crystal; symmetry; case; theory; remark; impurity–vacancy binding energy (positive if attractive) [eV]
nickel monoaluminide (NiAl); Pm-3m, #221; vacancy-mediated copper diffusion, Al-site substitutional–vacancy pair, vacancy also on the Al site; optB86b-vdW on r2SCAN geometries; not checked against measurements; 0.08